DFT results

InGaZnO4 in a low-density amorphous state at 5.53 g/cm³, In atom (bonded to 5 O at 2.04 to 2.30 Å), non-defective cell, melt-quench realization 5; LAK on r2SCAN geometries (remark: such values missed their lab check, which had only other elements; a learned potential made the glass); quadrupole coupling C_Q of ¹¹⁵In 176 MHz
amorphous In-Ga-Zn oxide (In:Ga:Zn = 3:2:1), In atom (bonded to 5 O; to 4 O without the defect; 2.76 Å from the defect) at interstitial H (charge -1; as a hydroxyl; nearest metals Ga at 2.4 Å, In at 2.8 Å, In at 2.9 Å, In at 3.1 Å and Ga at 3.1 Å); HSE06 on r2SCAN geometries (remark: such values missed their lab check, which had only other elements; a learned potential made the glass; metals trap two of the electrons, and in HSE06 such forms are almost never as stable as charge +1; includes a lasting rearrangement of the glass; the sign means little, as η is near 1); quadrupole coupling C_Q of ¹¹⁵In 221 MHz
amorphous 3:1:2 indium-gallium-zinc oxide, In atom (bonded to 5 O; 3.28 Å from the defect) at interstitial H (charge -1; as H on metal; nearest metals In at 1.8 Å, Ga at 2.2 Å, Zn at 2.3 Å, In at 3.1 Å and In at 3.3 Å); HSE06 on r2SCAN geometries (remark: such values missed their lab check, which had only other elements; a learned potential made the glass; usually not the lowest form at this charge; the sign means little, as η is near 1); quadrupole coupling C_Q of ¹¹⁵In -171 MHz
amorphous In-Ga-Zn oxide (In:Ga:Zn = 1:2:1), In atom (with a share of the trapped electrons; neighbours O at 2.14, 2.15, 2.21 and 2.41 Å; nearest metal Ga at 2.67 Å; 1.85 Å from the defect) at an O vacancy holding one H (charge -1; as H on metal; the missing O was bonded to 2 In and 1 Ga; nearest metals Ga at 1.6 Å, In at 1.9 Å, In at 2.3 Å, In at 3.2 Å and Zn at 3.3 Å); HSE06 on r2SCAN geometries (remark: such values missed their lab check, which had only other elements; a learned potential made the glass; metals trap two of the electrons, and in HSE06 such forms are almost never as stable as charge +1); quadrupole coupling C_Q of ¹¹⁵In -311 MHz; field-gradient asymmetry η 0.24
indium zinc oxide (amorphous, 1 In per 1 Zn), In atom (bonded to 5 O at 2.08 to 2.42 Å), non-defective cell, melt-quench realization 2; HSE06 on r2SCAN geometries (remark: such values missed their lab check, which had only other elements; a learned potential made the glass); quadrupole coupling C_Q of ¹¹⁵In 186 MHz
indium gallium oxide (amorphous, 3 In per 1 Ga), In atom (with a share of the trapped electrons; neighbours O at 2.11, 2.16 and 2.19 Å; nearest metal In at 2.77 Å; 4.14 Å from the defect) at interstitial H (charge -1; as a hydroxyl; nearest metals In at 2.4 Å, In at 2.5 Å, In at 2.6 Å, Ga at 2.9 Å and In at 2.9 Å); r2SCAN (remark: such values missed their lab check, which had only other elements; a learned potential made the glass; it may ionize in a larger cell; metals trap two of the electrons, and in HSE06 such forms are almost never as stable as charge +1); quadrupole coupling C_Q of ¹¹⁵In -463 MHz; field-gradient asymmetry η 0.19
amorphous In-Ga-Zn oxide (In:Ga:Zn = 10:1:1), In atom (bonded to 6 O; 3.92 Å from the defect) at interstitial H (charge -1; as H on metal; nearest metals In at 1.8 Å, In at 2.7 Å, In at 2.7 Å, In at 3.1 Å and In at 3.1 Å); LAK on r2SCAN geometries (remark: such values missed their lab check, which had only other elements; a learned potential made the glass; usually not the lowest form at this charge); quadrupole coupling C_Q of ¹¹⁵In -223 MHz
amorphous In2O3, In atom (bonded to 5 O; to 6 O without the defect; 3.44 Å from the defect) at interstitial H (charge +1; as a hydroxyl; nearest metals In at 2.4 Å, In at 2.4 Å, In at 2.8 Å, In at 2.9 Å and In at 3.3 Å); LAK on r2SCAN geometries (remark: such values missed their lab check, which had only other elements; a learned potential made the glass); quadrupole coupling C_Q of ¹¹⁵In 358 MHz
indium zinc oxide (amorphous, 5 In per 1 Zn), In atom (bonded to 6 O; 3.79 Å from the defect) at an O vacancy holding two H (charge 0; as two H on metals; the missing O was bonded to 3 In; nearest metals In at 2.0 Å, In at 2.1 Å, In at 2.3 Å, In at 2.8 Å and In at 3.3 Å); HSE06 on r2SCAN geometries (remark: such values missed their lab check, which had only other elements; a learned potential made the glass); quadrupole coupling C_Q of ¹¹⁵In 221 MHz
indium gallium oxide (amorphous, 1 In per 1 Ga), In atom (with a share of the trapped electrons; neighbours O at 2.08, 2.11 and 2.26 Å; nearest metal Ga at 2.65 Å; 3.22 Å from the defect) at interstitial H (charge -1; as a hydroxyl; nearest metals Ga at 2.5 Å, Ga at 2.5 Å, Ga at 2.5 Å, In at 2.5 Å and Ga at 3.1 Å); r2SCAN (remark: such values missed their lab check, which had only other elements; a learned potential made the glass; metals trap two of the electrons, and in HSE06 such forms are almost never as stable as charge +1; includes a lasting rearrangement of the glass); quadrupole coupling C_Q of ¹¹⁵In -413 MHz; field-gradient asymmetry η 0.82
indium gallium oxide (amorphous, 1 In per 5 Ga), In atom (bonded to 6 O; 3.87 Å from the defect) at an O vacancy holding one H (charge +1; as H on metal; the missing O was bonded to 1 In and 3 Ga; nearest metals Ga at 2.0 Å, In at 2.3 Å, Ga at 2.4 Å, Ga at 2.9 Å and In at 3.6 Å); HSE06 on r2SCAN geometries (remark: such values missed their lab check, which had only other elements; a learned potential made the glass); quadrupole coupling C_Q of ¹¹⁵In -189 MHz
amorphous In-Ga-Zn oxide (In:Ga:Zn = 3:1:1), In atom (bonded to 5 O and 1 H; to 6 O without the defect; 1.92 Å from the defect) at an O vacancy holding two H (charge 0; as two H on metals; the missing O was bonded to 3 In and 1 Ga; nearest metals Ga at 1.8 Å, In at 2.3 Å, In at 2.7 Å, In at 2.7 Å and In at 3.4 Å); LAK on r2SCAN geometries (remark: such values missed their lab check, which had only other elements; a learned potential made the glass); quadrupole coupling C_Q of ¹¹⁵In 173 MHz
amorphous 4:2:3 indium-gallium-zinc oxide, In atom (bonded to 6 O at 2.09 to 2.40 Å), non-defective cell, melt-quench realization 5; LAK on r2SCAN geometries (remark: such values missed their lab check, which had only other elements; a learned potential made the glass); quadrupole coupling C_Q of ¹¹⁵In 195 MHz
indium zinc oxide (amorphous, 2 In per 1 Zn), In atom (bonded to 6 O at 2.11 to 2.27 Å), non-defective cell, melt-quench realization 1; r2SCAN with semicore states (remark: such values missed their lab check, which had only other elements; a learned potential made the glass); quadrupole coupling C_Q of ¹¹⁵In 218 MHz
amorphous 1:1:4 indium-gallium-zinc oxide, In atom (bonded to 5 O; 2.64 Å from the defect) at interstitial H (charge -1; as a hydroxyl; nearest metals Ga at 2.5 Å, Zn at 2.6 Å, Zn at 2.6 Å, In at 2.6 Å and Zn at 2.7 Å); HSE06 on r2SCAN geometries (remark: such values missed their lab check, which had only other elements; a learned potential made the glass; it may ionize in a larger cell; metals trap two of the electrons, and in HSE06 such forms are almost never as stable as charge +1); quadrupole coupling C_Q of ¹¹⁵In 182 MHz
amorphous 4:1:1 indium-gallium-zinc oxide, In atom (bonded to 6 O; 3.99 Å from the defect) at an O vacancy holding one H (charge +1; as H on metal; the missing O was bonded to 3 In and 1 Zn; nearest metals In at 2.0 Å, In at 2.2 Å, Zn at 2.3 Å, In at 2.4 Å and Zn at 3.2 Å); LAK on r2SCAN geometries (remark: such values missed their lab check, which had only other elements; a learned potential made the glass); quadrupole coupling C_Q of ¹¹⁵In 205 MHz
indium gallium oxide (amorphous, 2 In per 1 Ga), In atom (bonded to 6 O at 2.08 to 2.35 Å) (the higher in coupling of 2 such), non-defective cell, melt-quench realization 2; r2SCAN with semicore states (remark: such values missed their lab check, which had only other elements; a learned potential made the glass); quadrupole coupling C_Q of ¹¹⁵In 216 MHz
amorphous 5:1:6 indium-gallium-zinc oxide, In atom (bonded to 5 O; 2.95 Å from the defect) at interstitial H (charge -1; as H on metal; nearest metals Zn at 1.7 Å, Zn at 1.8 Å, In at 2.6 Å, In at 2.9 Å and Ga at 3.0 Å); LAK on r2SCAN geometries (remark: such values missed their lab check, which had only other elements; a learned potential made the glass; usually not the lowest form at this charge); quadrupole coupling C_Q of ¹¹⁵In 325 MHz
amorphous 2:1:1 indium-gallium-zinc oxide, In atom (bonded to 5 O; 3.77 Å from the defect) at an O vacancy (charge 0; the missing O was bonded to 1 In, 1 Ga and 1 Zn; nearest metals Ga at 1.4 Å, In at 1.8 Å, Zn at 2.0 Å, In at 3.6 Å and In at 3.8 Å); r2SCAN (remark: such values missed their lab check, which had only other elements; a learned potential made the glass); quadrupole coupling C_Q of ¹¹⁵In -206 MHz; field-gradient asymmetry η 0.40
amorphous 5:1:3 indium-gallium-zinc oxide, In atom (bonded to 5 O at 2.02 to 2.25 Å), non-defective cell, melt-quench realization 2; HSE06 on r2SCAN geometries (remark: such values missed their lab check, which had only other elements; a learned potential made the glass; the sign means little, as η is near 1); quadrupole coupling C_Q of ¹¹⁵In 204 MHz
amorphous 2:1:2 indium-gallium-zinc oxide, In atom (bonded to 7 O at 2.13 to 2.40 Å), non-defective cell, melt-quench realization 1; r2SCAN (remark: such values missed their lab check, which had only other elements; a learned potential made the glass); quadrupole coupling C_Q of ¹¹⁵In -197 MHz; field-gradient asymmetry η 0.55
amorphous 1:3:2 indium-gallium-zinc oxide, In atom (bonded to 6 O at 2.10 to 2.26 Å), non-defective cell, melt-quench realization 2; r2SCAN (remark: such values missed their lab check, which had only other elements; a learned potential made the glass); quadrupole coupling C_Q of ¹¹⁵In -156 MHz; field-gradient asymmetry η 0.45
amorphous 1:1:2 indium-gallium-zinc oxide, In atom (bonded to 5 O and 1 H; to 6 O without the defect; 1.88 Å from the defect) at interstitial H (charge -1; as H on metal; nearest metals Ga at 1.7 Å, In at 1.9 Å, Zn at 2.7 Å, In at 3.1 Å and Zn at 3.2 Å); HSE06 on r2SCAN geometries (remark: such values missed their lab check, which had only other elements; a learned potential made the glass; usually not the lowest form at this charge); quadrupole coupling C_Q of ¹¹⁵In -226 MHz